Calculations on the band of the Si-O stretch of OH bonded to Mo and Si (mixed with the bend of OH bonded to Si; motion of the slab's own bonds; 2 modes per cell) at the reacting site after the step Mo(CO)6 → Mo(CO)5* + CO on α-cristobalite SiO2(101) with 4.9 single silanols per nm² (1.6 nm² cell) with r²SCAN+rVV10 (remark: such values missed their lab check in r2SCAN+rVV10; the product may have lower forms) yield an ω_harm (intensity-weighted mean) of 889 cm^-1 and a harmonic wavenumber with deuterium substituted for hydrogen of 842 cm^-1.